Calculated properties

compound  symmetry  case  theory  result
Ga4Al4N5P3  Pm  -0.75% uniaxial strain along [001]  MACE-MPA-0 (machine-learned potential)  energy relative to the unstrained cell 0.388 meV/atom; uniaxial stress, positive in tension -1.171 GPa
GaBP2  P3m1  -1.6% biaxial strain in the (0001) plane  PET-OMat-S (machine-learned potential)  energy relative to the unstrained cell 5.926 meV/atom; mean in-plane stress, positive in tension -3.768 GPa
cubic strontium titanate  Pm-3m  +2% biaxial strain in the (111) plane, other dimensions held  DFT-PBE  energy relative to the unstrained cell 11.39 meV/atom; mean in-plane stress, positive in tension 7.494 GPa
ordered CdSe0.25Te0.75  P3m1  +2% biaxial strain in the (0001) plane, other dimensions held  MACE-MPA-0 (machine-learned potential)  energy relative to the unstrained cell 6.785 meV/atom; mean in-plane stress, positive in tension 1.487 GPa
Ti4Al2CN  P-3m1  -0.5% uniaxial strain along [1-100]  PET-OMAD-S (machine-learned potential)  energy relative to the unstrained cell 0.236 meV/atom; uniaxial stress, positive in tension -1.163 GPa
osbornite (titanium nitride)  -  -4.5% biaxial strain in the (001) plane  PET-OMAD-S (machine-learned potential)  energy relative to the unstrained cell 90.56 meV/atom; mean in-plane stress, positive in tension -39.41 GPa
HfVO4  P2_1  +3% biaxial strain in the (010) plane, other dimensions held  PET-OMat-S (machine-learned potential)  energy relative to the unstrained cell 25.17 meV/atom; mean in-plane stress, positive in tension 10.74 GPa
LiInO2  P4/nmm  -1.5% biaxial strain in the (001) plane  DFT (LDA)  energy relative to the unstrained cell 3.095 meV/atom; mean in-plane stress, positive in tension -3.028 GPa